[r²SCAN, harmonic] RbZr2N3 [P-3m1]: r2SCAN frequency of the lowest optical mode at Γ (negative values denote imaginary frequencies) = 70 1/cm, highest q = 0 phonon frequency from the analytic part of the r2SCAN dynamical matrix = 619 1/cm, softest cell-doubling zone-boundary phonon in r2SCAN (imaginary frequencies given as negative) = 40 1/cm, largest imaginary phonon frequency (r2SCAN, given as negative, 0 if none) = 0 1/cm, ω_max (r2SCAN) = 657 1/cm, average phonon frequency ⟨ω⟩ calculated with r2SCAN = 321 1/cm
[hybrid DFT (HSE06)] Ag7MgAl7RuF32 [P1] (remark: with a line 90% as strong at 601 cm⁻¹): HSE06 frequency of the strongest IR mode = 316 1/cm
[DFT (r2SCAN)] ordered Hg0.5Zn0.5O [No. 166], elements: metals: minimum site-exchange energy of two unlike atoms = 1.61 eV
[DFT (r2SCAN)] Y10HfN12 [No. 139] (remark: the magnetic order is undecided): site magnetic moment (max.) = 0.08 μB, magnetization = 0.01 T, abs(P(EF)) = 16 %
[DFT (r2SCAN)] BaLaCu4 [No. 191]: formation energy from the elements = -0.1 eV per atom
[HSE06+D3] Cs3SbSe4 [No. 62]: formation energy from the elements = -1.0 eV per atom
[hybrid DFT (HSE06)] wurtzstannite Cu2MnGeSe4: total magnetic moment per atom = 0.0 Bohr magnetons per atom
[DFT (r2SCAN)] BeB16N16 [No. 156]: formation energy from the elements = -1.2 eV per atom